First-principles data

RaPH (space group R3m, No. 160); HSE06; theoretical band gap E_g: 1.75 eV
AlGa2InSb4 (space group Amm2, No. 38), -3% biaxial strain in the (100) plane; r2SCAN; energy relative to the unstrained structure: 19.04 meV atom⁻¹; mean in-plane stress (negative in compression): -3.378 GPa
InZnAuTi (space group F-43m, No. 216); HSE06; theoretical band gap E_g: 0.00 eV
BiScO4 (space group P2/c, No. 13); r2SCAN+rVV10; theoretical E_g^dir: 1.599 eV